DFT results

At the r2SCAN+rVV10 level, C2H9Ag2N2S3Sb (space group Pc) shows an average Bader volume of Ag of 20.5 Å3, an average Bader volume of Sb of 22.3 Å3, an average Bader volume of C of 7.9 Å3, an average Bader volume of N of 13.3 Å3, an average Bader volume of H of 4.7 Å3 and an average Bader volume of S of 28.4 Å3.